Computed values

ZrTi3O8 (Cmmm)
functional: PBE
remark: doubtful: it includes the strain energy of another functional's geometry
E_f: -3.1 eV atom⁻¹

AuCoSi2 (Pmn21)
functional: r2SCAN
remark: doubtful: it includes the strain energy of another functional's geometry
E_f: 0.0 eV atom⁻¹